DFT results

According to DFT-r2SCAN, the hafnium zirconium aluminum carbide Hf3Zr3Al2C2 (space group Cm, No. 8) has a mean Zr–neighbor distance (2 nearest neighbors) of 2.321 Å and a mean Hf–neighbor distance (2 nearest neighbors) of 2.269 Å. According to DFT-HSE06, Zr4Mo4SiGe3 (space group Pm, No. 6) has a calculated bandgap energy of 0.00 eV.